Compound  Case  Theory  Remark  Nuclear quadrupole coupling constant C_Q of ¹⁷O [MHz]  EFG asymmetry parameter η
a-InGaZnO₄ obtained at a quenching rate of 3 K ps⁻¹  O atom (bonded to 2 In, 1 Ga and 1 Zn at 1.93 to 2.22 Å), defect-free, quenched sample 2  r²SCAN  such values missed their lab check; a learned potential made the glass  2.38  0.51